1. Cs2AgInCl6 double perovskite in Fm-3m, #225: DFT (PBEsol) formation energy from the elements -1.46 eV atom⁻¹
2. ZrSnSe4 in P2/m, sheet, 2 layers: DFT (LDA) density of states within about 0.2 eV of the Fermi energy 0.232 states/eV per atom
3. B3N2P in P3m1, #156, Ge substituting for P, 1-in-4 replacement: PET-OMat-S (machine-learned potential) substitutional energy 2.21 eV
4. WSSe in P-6m2, #187, neutral W vacancy defect (next to 6 S), 24-atom supercell, elemental reference states: PET-OMat-S+D3(BJ) (machine-learned potential) defect formation energy 6.05 eV
5. NbVN2 in P-6m2, #187, (11-20) surface plane, 8.6 Å thick: DFT (PBE) WF 4.03 eV
6. HfWTi2O8 in Cmm2, Bi substituting for Ti (site 2 of 2), 1 in 4: DFT (PBEsol) substitutional energy 5.25 eV
7. In2NP in P3m1, (11-20) surface, 5.7 Å film: DFT (PBEsol) electron affinity 4.63 eV
8. LaCu2InO4 in P-1, #2, Sn substituting for In, 1-in-4 replacement: AM05 (remark: doubtful: it includes the strain energy of another functional's geometry) substitutional energy 0.82 eV